First-principles data

## gas-phase reaction [Li(OtBu)]2 → 2 Li(OtBu)
a collision-limit estimate on ωB97M(2)//PBE0-D3(BJ) results
remark: not checked against measurements
log10 of the upper-bound first-order rate constant (s⁻¹) in the high-pressure limit at 200 °C: -8.9
log10 of the upper-bound first-order rate constant (s⁻¹) in the high-pressure limit at 300 °C: -4.2
log10 of the upper-bound first-order rate constant (s⁻¹) in the high-pressure limit at 400 °C: -1.0

## gas-phase reaction Si(NMe2)3(hmds) → Si(NMe2)3 + hmds, hmds: bis(trimethylsilyl)amido
a collision-limit estimate on ωB97M(2)//PBE0-D3(BJ) results
remark: not checked against measurements
log10 of the upper-bound first-order rate constant (s⁻¹) in the high-pressure limit at 200 °C: -29.8
log10 of the upper-bound first-order rate constant (s⁻¹) in the high-pressure limit at 300 °C: -20.6
log10 of the upper-bound first-order rate constant (s⁻¹) in the high-pressure limit at 400 °C: -14.1

## gas-phase reaction NbCl4(NCO) → NbCl4 + NCO
a collision-limit estimate on ωB97M(2)//PBE0-D3(BJ) results
remark: not checked against measurements
log10 of the upper-bound first-order rate constant (s⁻¹) in the high-pressure limit at 200 °C: -15.3
log10 of the upper-bound first-order rate constant (s⁻¹) in the high-pressure limit at 300 °C: -9.3
log10 of the upper-bound first-order rate constant (s⁻¹) in the high-pressure limit at 400 °C: -5.1

## the gas-phase reaction GaCl2(O2CH) → GaCl2 + O2CH
a collision-limit estimate on ωB97M(2)//PBE0-D3(BJ) results
remark: not checked against measurements
log10 of the upper-bound first-order rate constant (s⁻¹) in the high-pressure limit at 200 °C: -30.0
log10 of the upper-bound first-order rate constant (s⁻¹) in the high-pressure limit at 300 °C: -21.4
log10 of the upper-bound first-order rate constant (s⁻¹) in the high-pressure limit at 400 °C: -15.3

## gas-phase reaction Ti(C5Me5)(NMe2)3 → Ti(C5Me5)(NMe2)2 + NMe2
a collision-limit estimate on PBE0-D3(BJ) results
remark: not checked against measurements
log10 of the upper-bound first-order rate constant (s⁻¹) in the high-pressure limit at 200 °C: -6.3
log10 of the upper-bound first-order rate constant (s⁻¹) in the high-pressure limit at 300 °C: -1.6
log10 of the upper-bound first-order rate constant (s⁻¹) in the high-pressure limit at 400 °C: 1.6

## gas-phase reaction Ni(CO)3(NCMe) → Ni(CO)3 + MeCN, NCMe: acetonitrile
a collision-limit estimate on ωB97M(2)//PBE0-D3(BJ) results
remark: not checked against measurements
log10 of the upper-bound first-order rate constant (s⁻¹) in the high-pressure limit at 200 °C: 5.3
log10 of the upper-bound first-order rate constant (s⁻¹) in the high-pressure limit at 300 °C: 7.4
log10 of the upper-bound first-order rate constant (s⁻¹) in the high-pressure limit at 400 °C: 8.9

## the gas-phase reaction Ru(acac)2 → Ru(acac) + acac, acac: acetylacetonato
a collision-limit estimate on ωB97M-V//PBE0-D3(BJ) results
remark: not checked against measurements; a ground state's spin is unsure
log10 of the upper-bound first-order rate constant (s⁻¹) in the high-pressure limit at 200 °C: -26.4
log10 of the upper-bound first-order rate constant (s⁻¹) in the high-pressure limit at 300 °C: -18.1
log10 of the upper-bound first-order rate constant (s⁻¹) in the high-pressure limit at 400 °C: -12.3

## the gas-phase reaction ZnEtCl → ZnEt + Cl
a collision-limit estimate on PBE0-D3(BJ) results
remark: not checked against measurements
log10 of the upper-bound first-order rate constant (s⁻¹) in the high-pressure limit at 200 °C: -32.2
log10 of the upper-bound first-order rate constant (s⁻¹) in the high-pressure limit at 300 °C: -23.6
log10 of the upper-bound first-order rate constant (s⁻¹) in the high-pressure limit at 400 °C: -17.6

## gas-phase reaction Ga(OAc)3 → Ga(OAc)2 + OAc
a collision-limit estimate on ωB97M(2)//PBE0-D3(BJ) results
remark: not checked against measurements
log10 of the upper-bound first-order rate constant (s⁻¹) in the high-pressure limit at 200 °C: -29.8
log10 of the upper-bound first-order rate constant (s⁻¹) in the high-pressure limit at 300 °C: -21.1
log10 of the upper-bound first-order rate constant (s⁻¹) in the high-pressure limit at 400 °C: -15.0

## gas-phase reaction YCp3(NMe3) → YCp3 + NMe3
a collision-limit estimate on ωB97M-V//PBE0-D3(BJ) results
remark: not checked against measurements
log10 of the upper-bound first-order rate constant (s⁻¹) in the high-pressure limit at 200 °C: 11.7
log10 of the upper-bound first-order rate constant (s⁻¹) in the high-pressure limit at 300 °C: 12.9

## gas-phase reaction Mg(CF3)2 → Mg(CF3) + CF3
a collision-limit estimate on r2SCAN-D4//PBE0-D3(BJ) results
remark: not checked against measurements
log10 of the upper-bound first-order rate constant (s⁻¹) in the high-pressure limit at 200 °C: -7.6
log10 of the upper-bound first-order rate constant (s⁻¹) in the high-pressure limit at 300 °C: -3.0
log10 of the upper-bound first-order rate constant (s⁻¹) in the high-pressure limit at 400 °C: 0.2

## the gas-phase reaction SiH3I → SiH3 + I
a collision-limit estimate on PBE0-D3(BJ) results
remark: not checked against measurements
log10 of the upper-bound first-order rate constant (s⁻¹) in the high-pressure limit at 200 °C: -16.7
log10 of the upper-bound first-order rate constant (s⁻¹) in the high-pressure limit at 300 °C: -10.9
log10 of the upper-bound first-order rate constant (s⁻¹) in the high-pressure limit at 400 °C: -6.9

## gas-phase reaction ZnH(CF3) → Zn(CF3) + H
a collision-limit estimate on PBE0-D3(BJ) results
remark: not checked against measurements
log10 of the upper-bound first-order rate constant (s⁻¹) in the high-pressure limit at 200 °C: -17.8
log10 of the upper-bound first-order rate constant (s⁻¹) in the high-pressure limit at 300 °C: -11.8
log10 of the upper-bound first-order rate constant (s⁻¹) in the high-pressure limit at 400 °C: -7.6

## gas-phase reaction SeEtCl → SeCl + Et
a collision-limit estimate on r2SCAN-D4//PBE0-D3(BJ) results
remark: not checked against measurements
log10 of the upper-bound first-order rate constant (s⁻¹) in the high-pressure limit at 200 °C: -7.5
log10 of the upper-bound first-order rate constant (s⁻¹) in the high-pressure limit at 300 °C: -2.9
log10 of the upper-bound first-order rate constant (s⁻¹) in the high-pressure limit at 400 °C: 0.2

## gas-phase reaction WCl3(NMe2)3 → WCl2(NMe2)3 + Cl
a collision-limit estimate on r2SCAN-D4//PBE0-D3(BJ) results
remark: not checked against measurements; the functionals disagree widely
log10 of the upper-bound first-order rate constant (s⁻¹) in the high-pressure limit at 200 °C: -16.4
log10 of the upper-bound first-order rate constant (s⁻¹) in the high-pressure limit at 300 °C: -10.5
log10 of the upper-bound first-order rate constant (s⁻¹) in the high-pressure limit at 400 °C: -6.4

## gas-phase reaction InF3(NHMe2) → InF3 + HNMe2
a collision-limit estimate on ωB97M(2)//PBE0-D3(BJ) results
remark: not checked against measurements
log10 of the upper-bound first-order rate constant (s⁻¹) in the high-pressure limit at 200 °C: 0.0
log10 of the upper-bound first-order rate constant (s⁻¹) in the high-pressure limit at 300 °C: 3.1
log10 of the upper-bound first-order rate constant (s⁻¹) in the high-pressure limit at 400 °C: 5.3

## the gas-phase reaction CF3Cl → CF2Cl + F
a collision-limit estimate on ωB97M-V//PBE0-D3(BJ) results
remark: not checked against measurements
log10 of the upper-bound first-order rate constant (s⁻¹) in the high-pressure limit at 200 °C: -38.5
log10 of the upper-bound first-order rate constant (s⁻¹) in the high-pressure limit at 300 °C: -28.6
log10 of the upper-bound first-order rate constant (s⁻¹) in the high-pressure limit at 400 °C: -21.6

## the gas-phase reaction [BHMe2]2 → 2 BHMe2
a collision-limit estimate on PBE0-D3(BJ) results
remark: not checked against measurements
log10 of the upper-bound first-order rate constant (s⁻¹) in the high-pressure limit at 200 °C: 7.5
log10 of the upper-bound first-order rate constant (s⁻¹) in the high-pressure limit at 300 °C: 9.6
log10 of the upper-bound first-order rate constant (s⁻¹) in the high-pressure limit at 400 °C: 11.2

## gas-phase reaction Sr(allyl)2 → Sr(allyl) + allyl
a collision-limit estimate on CCSD(T)//PBE0-D3(BJ) results
remark: not checked against measurements; the program warned about an electronic state
log10 of the upper-bound first-order rate constant (s⁻¹) in the high-pressure limit at 200 °C: -7.2
log10 of the upper-bound first-order rate constant (s⁻¹) in the high-pressure limit at 300 °C: -2.6
log10 of the upper-bound first-order rate constant (s⁻¹) in the high-pressure limit at 400 °C: 0.6

## gas-phase reaction YCl2(NH2) → YCl2 + NH2
a collision-limit estimate on PBE0-D3(BJ) results
remark: not checked against measurements
log10 of the upper-bound first-order rate constant (s⁻¹) in the high-pressure limit at 200 °C: -27.5
log10 of the upper-bound first-order rate constant (s⁻¹) in the high-pressure limit at 300 °C: -19.6
log10 of the upper-bound first-order rate constant (s⁻¹) in the high-pressure limit at 400 °C: -14.0

## gas-phase reaction Cr(CO)5(PF3) → Cr(CO)4(PF3) + CO
a collision-limit estimate on r2SCAN-D4//PBE0-D3(BJ) results
remark: not checked against measurements
log10 of the upper-bound first-order rate constant (s⁻¹) in the high-pressure limit at 200 °C: -3.5
log10 of the upper-bound first-order rate constant (s⁻¹) in the high-pressure limit at 300 °C: 0.2
log10 of the upper-bound first-order rate constant (s⁻¹) in the high-pressure limit at 400 °C: 2.8

## gas-phase reaction MnEt(CO)5 → MnEt(CO)4 + CO
a collision-limit estimate on ωB97M-V//PBE0-D3(BJ) results
remark: not checked against measurements
log10 of the upper-bound first-order rate constant (s⁻¹) in the high-pressure limit at 200 °C: 8.2
log10 of the upper-bound first-order rate constant (s⁻¹) in the high-pressure limit at 300 °C: 9.8
log10 of the upper-bound first-order rate constant (s⁻¹) in the high-pressure limit at 400 °C: 10.9

## the gas-phase reaction InCl2(dmp) → InCl2 + dmp, dmp: 3-dimethylaminopropyl
a collision-limit estimate on CCSD(T)//PBE0-D3(BJ) results
remark: not checked against measurements
log10 of the upper-bound first-order rate constant (s⁻¹) in the high-pressure limit at 200 °C: -18.2
log10 of the upper-bound first-order rate constant (s⁻¹) in the high-pressure limit at 300 °C: -11.3
log10 of the upper-bound first-order rate constant (s⁻¹) in the high-pressure limit at 400 °C: -6.5

## the gas-phase reaction Zr(iBu)4 → Zr(iBu)3 + iBu
a collision-limit estimate on ωB97M-V//PBE0-D3(BJ) results
remark: not checked against measurements
log10 of the upper-bound first-order rate constant (s⁻¹) in the high-pressure limit at 200 °C: -13.1
log10 of the upper-bound first-order rate constant (s⁻¹) in the high-pressure limit at 300 °C: -7.2
log10 of the upper-bound first-order rate constant (s⁻¹) in the high-pressure limit at 400 °C: -3.0

## gas-phase reaction ZnCl2(C2H4) → ZnCl2 + C2H4
a collision-limit estimate on CCSD(T)//PBE0-D3(BJ) results
remark: not checked against measurements; a ligand is only loosely held
log10 of the upper-bound first-order rate constant (s⁻¹) in the high-pressure limit at 200 °C: 12.0
log10 of the upper-bound first-order rate constant (s⁻¹) in the high-pressure limit at 300 °C: 12.7
log10 of the upper-bound first-order rate constant (s⁻¹) in the high-pressure limit at 400 °C: 13.1

## the gas-phase reaction TiCl3(NEtMe) → TiCl2(NEtMe) + Cl
a collision-limit estimate on r2SCAN-D4//PBE0-D3(BJ) results
remark: not checked against measurements
log10 of the upper-bound first-order rate constant (s⁻¹) in the high-pressure limit at 200 °C: -30.0
log10 of the upper-bound first-order rate constant (s⁻¹) in the high-pressure limit at 300 °C: -21.8
log10 of the upper-bound first-order rate constant (s⁻¹) in the high-pressure limit at 400 °C: -16.0

## gas-phase reaction Y(SMe)3 → Y(SMe)2 + SMe
a collision-limit estimate on ωB97M(2)//PBE0-D3(BJ) results
remark: not checked against measurements
log10 of the upper-bound first-order rate constant (s⁻¹) in the high-pressure limit at 200 °C: -21.3
log10 of the upper-bound first-order rate constant (s⁻¹) in the high-pressure limit at 300 °C: -14.2
log10 of the upper-bound first-order rate constant (s⁻¹) in the high-pressure limit at 400 °C: -9.2

## gas-phase reaction Mg(nPr)Cl → MgCl + nPr
a collision-limit estimate on PBE0-D3(BJ) results
remark: not checked against measurements
log10 of the upper-bound first-order rate constant (s⁻¹) in the high-pressure limit at 200 °C: -6.9
log10 of the upper-bound first-order rate constant (s⁻¹) in the high-pressure limit at 300 °C: -2.5
log10 of the upper-bound first-order rate constant (s⁻¹) in the high-pressure limit at 400 °C: 0.5

## the gas-phase reaction NiCl2(PMe3)2 → NiCl2(PMe3) + PMe3
a collision-limit estimate on r2SCAN-D4//PBE0-D3(BJ) results
remark: not checked against measurements; a ground state's spin is unsure
log10 of the upper-bound first-order rate constant (s⁻¹) in the high-pressure limit at 200 °C: 4.2
log10 of the upper-bound first-order rate constant (s⁻¹) in the high-pressure limit at 300 °C: 7.0
log10 of the upper-bound first-order rate constant (s⁻¹) in the high-pressure limit at 400 °C: 9.0

## gas-phase reaction SnMe2(NMe2)2 → SnMe(NMe2)2 + Me
a collision-limit estimate on CCSD(T)//PBE0-D3(BJ) results
remark: not checked against measurements
log10 of the upper-bound first-order rate constant (s⁻¹) in the high-pressure limit at 200 °C: -11.8
log10 of the upper-bound first-order rate constant (s⁻¹) in the high-pressure limit at 300 °C: -6.5
log10 of the upper-bound first-order rate constant (s⁻¹) in the high-pressure limit at 400 °C: -2.8

## gas-phase reaction Ga(NMe2)2(OH) → Ga(NMe2)(OH) + NMe2
a collision-limit estimate on ωB97M-V//PBE0-D3(BJ) results
remark: not checked against measurements
log10 of the upper-bound first-order rate constant (s⁻¹) in the high-pressure limit at 200 °C: -13.5
log10 of the upper-bound first-order rate constant (s⁻¹) in the high-pressure limit at 300 °C: -7.7
log10 of the upper-bound first-order rate constant (s⁻¹) in the high-pressure limit at 400 °C: -3.7

## gas-phase reaction SeH(OMe) → SeH + OMe
a collision-limit estimate on CCSD(T)//PBE0-D3(BJ) results
remark: not checked against measurements
log10 of the upper-bound first-order rate constant (s⁻¹) in the high-pressure limit at 200 °C: -6.4
log10 of the upper-bound first-order rate constant (s⁻¹) in the high-pressure limit at 300 °C: -2.3
log10 of the upper-bound first-order rate constant (s⁻¹) in the high-pressure limit at 400 °C: 0.5